{"formula": "rhombohedral Sn₅Rh₂Ni₂Mg₃", "sg": "R3m, rhombohedral", "xc": "r²SCAN", "ΔE_f [eV per atom]": -0.31}
{"formula": "trigonal AuNiSb₂", "sg": "P3̄m1, trigonal", "xc": "r²SCAN", "ΔE_f [eV per atom]": -0.14}
{"formula": "rock-salt caesium fluoride", "xc": "r2SCAN+rVV10", "ΔE_f [eV per atom]": -2.92, "measured": "formation enthalpy = -554.7 kJ/mol (B1, 298.15 K)"}
{"formula": "Hf5NiSb2", "sg": "I4/mcm", "xc": "r²SCAN", "ΔE_f [eV per atom]": -0.50}
{"formula": "monoclinic cadmium metaphosphate", "sg": "C2/c, monoclinic", "xc": "r²SCAN", "ΔE_f [eV per atom]": -2.17}
{"formula": "trigonal potassium pentavanadate", "sg": "P31m, trigonal", "xc": "r²SCAN", "ΔE_f [eV per atom]": -2.54}
{"formula": "tetragonal Al₇Pt₂Ti", "sg": "I4/mmm, tetragonal", "xc": "r²SCAN", "ΔE_f [eV per atom]": -0.75}
{"formula": "CaLaPd6", "sg": "P4/mmm", "xc": "r²SCAN", "ΔE_f [eV per atom]": -0.67}
{"formula": "monoclinic RaSeS", "sg": "P2₁/m, monoclinic", "xc": "r2SCAN+rVV10", "ΔE_f [eV per atom]": -1.55}
{"formula": "Sc2Rh5B2Sb", "sg": "P4/mbm", "xc": "PBEsol", "ΔE_f [eV per atom]": -0.84}
{"formula": "tetragonal Ru₂BaGe₂", "sg": "I4/mmm, tetragonal", "xc": "r²SCAN", "ΔE_f [eV per atom]": -0.51}
{"formula": "tetragonal MgRbP", "sg": "P4/nmm, tetragonal", "xc": "r2SCAN+rVV10", "ΔE_f [eV per atom]": -0.80}
{"formula": "tetragonal AgMgSrNa", "sg": "P4/nmm, tetragonal", "xc": "r²SCAN", "ΔE_f [eV per atom]": -0.15}
{"formula": "tetragonal Rh₂CaSi₂", "sg": "I4/mmm, tetragonal", "xc": "r²SCAN", "ΔE_f [eV per atom]": -1.05}
{"formula": "Ba2ZnCl6", "sg": "Pc", "xc": "r2SCAN+rVV10", "ΔE_f [eV per atom]": -2.48}
{"formula": "orthorhombic Sb₂TeS₂", "sg": "Pnma, orthorhombic", "xc": "r2SCAN+rVV10", "ΔE_f [eV per atom]": -0.22}
{"formula": "monoclinic Sn₂K₂S₅", "sg": "C2/c, monoclinic", "xc": "HSE06+D3", "ΔE_f [eV per atom]": -0.93}
{"formula": "cubic SnPd₂Lu", "sg": "Fm3̄m, cubic", "xc": "r²SCAN", "ΔE_f [eV per atom]": -0.89}
{"formula": "Tl3AsS4", "sg": "Pnma", "xc": "r2SCAN+rVV10", "ΔE_f [eV per atom]": -0.38}
{"formula": "PbLaO2Br", "sg": "Cmcm", "xc": "r2SCAN+rVV10", "ΔE_f [eV per atom]": -2.50}
{"formula": "tetragonal SnPd₅P", "sg": "P4/mmm, tetragonal", "xc": "r²SCAN", "ΔE_f [eV per atom]": -0.55}
{"formula": "Mg3PdGe4O12", "sg": "P1", "xc": "r²SCAN", "ΔE_f [eV per atom]": -2.01}
{"formula": "tetragonal U₂O₂TeS", "sg": "P4mm, tetragonal", "xc": "r²SCAN", "ΔE_f [eV per atom]": -2.60}
{"formula": "hexagonal IrScB₄", "sg": "P6̄m2, hexagonal", "xc": "r²SCAN", "ΔE_f [eV per atom]": -0.16}